formula	symmetry	system	theory	remark	result
Hf2ZrC2N	P3m1, no. 156	+2.4% biaxial strain in the (0001) plane, other dimensions held	GGA-PBE	-	N(E) within ~0.2 eV of EF 0.177 states/eV per atom; elastic strain energy 25.54 meV atom⁻¹; mean in-plane normal stress in the tension-positive convention 13.12 GPa
Hf4C3N	Cmmm	+3% uniaxial strain along [100], other dimensions held	GGA-PBE	-	N(E) within ~0.2 eV of EF 0.166 states/eV per atom
NiAs-type molybdenum mononitride	-	+3% uniaxial strain along [1-100]	r²SCAN	-	N(E) within ~0.2 eV of EF 0.467 states/eV per atom; ⟨vF⟩ 6.883 10⁵ m/s
ZnPbPSb	Pmm2	-	revPBE	doubtful	N(E) within ~0.2 eV of EF 0.161 states/eV per atom
Be2Si	Fm-3m	-0.5% biaxial strain in the (001) plane	LDA	-	N(E) within ~0.2 eV of EF 0.133 states/eV per atom; elastic strain energy 0.249 meV atom⁻¹; mean in-plane normal stress in the tension-positive convention -0.618 GPa
MoSb2	Pnnm, no. 58	-	LDA	-	N(E) within ~0.2 eV of EF 0.842 states/eV per atom
CaZrPd2Pb	Cmmm, no. 65	-	rSCAN	-	N(E) within ~0.2 eV of EF 0.478 states/eV per atom
ThCo2Ge2	P4/nmm, no. 129	-	GGA-PBEsol	-	N(E) within ~0.2 eV of EF 0.897 states/eV per atom; spin polarisation of the electronic states near the Fermi level 7.29 %; largest on-site spin moment 0.193 μB
VMoN2	P-6m2, no. 187	+0.5% uniaxial strain along [11-20]	GGA-PBE	-	N(E) within ~0.2 eV of EF 0.494 states/eV per atom; ⟨vF⟩ 4.075 10⁵ m/s; elastic strain energy 0.370 meV atom⁻¹; stress along the uniaxial loading direction (positive for tension) 2.752 GPa
NbW3	P4/mmm, no. 123	-	GGA-PBE	-	N(E) within ~0.2 eV of EF 0.378 states/eV per atom; ⟨vF⟩ 8.027 10⁵ m/s
Ti3Co3GeSi2	P-62m, no. 189	-	optB86b-vdW	-	N(E) within ~0.2 eV of EF 0.783 states/eV per atom
MnRuNiGe	F-43m, no. 216	-	GGA-PBE	-	N(E) within ~0.2 eV of EF 0.695 states/eV per atom; ⟨vF⟩ 3.051 10⁵ m/s; spin polarisation of the electronic states near the Fermi level -33.93 %; largest on-site spin moment 3.300 μB
BaAs2	P6/mmm, no. 191	-	GGA-PBEsol	-	N(E) within ~0.2 eV of EF 0.477 states/eV per atom
indium(III) telluride	-	2D sheet, +2.25% biaxial strain in its plane	LDA	doubtful	N(E) within ~0.2 eV of EF 0.447 states/eV per atom
WReTe4	-	2D sheet	revPBE	-	N(E) within ~0.2 eV of EF 0.334 states/eV per atom
delta-titanium nitride	-	-	r²SCAN	-	N(E) within ~0.2 eV of EF 0.405 states/eV per atom; ⟨vF⟩ 7.415 10⁵ m/s